monoclinic HfO2 (P21/c), Si on Hf's site, net spin 1 μB at charge +1 and 0 μB at charge 0; DD-r2SCAN (remark: such values missed their lab check); vertical emission energy if radiative (electron capture at charge +1): 3.81 eV